Formula  Space group  Case  Functional  γ_surf [J m⁻²]
Zr7Ca2O16  R-3  (11-23) surface, terminated by 5 O, with 3 O beneath  r2SCAN meta-GGA  0.97